Crystal & Space group & Functional & Remark & ΔE_mix vs. I41/amd BiVO₄ and I41/amd YVO₄ [meV/atom] \\
\hline
YBiV2O8 & I-4m2 & HSEsol & doubtful: it includes the strain energy of another functional's geometry & 5.366 \\